Computed values

Within RPBE ΔSCF on r2SCAN+rVV10 geometries, a surface Mo atom (bonded to 10 Mo, and to Si of the adsorbate; 0.1 Å above the adsorbate-free surface's top heavy atom) beside reacted SiMe3(NMe2) (split into C4H12NSi (on Mo) and CH3 (on Mo)) on bare Mo(110) (coverage 0.89 per nm²) (remark: its lab check passed, but had no case like this; other products may be lower) is found to have a Mo 3d5/2 binding energy (referenced to the Fermi level, calibrated to one measured line) of 227.78 eV and a molybdenum 3d5/2 core-electron binding energy shift (ΔCEBE) from the same level in the substrate of -0.12 eV.